First-principles data

half-Heusler CoMnTe; DFT-PBEsol (remark: without LO-TO splitting); highest Γ-point phonon frequency: 252 cm⁻¹
SnPb5Si2 (space group P3m1), at 6 GPa; DFT-r2SCAN; DOS near EF (about ±0.2 eV): 0.156 states/eV per atom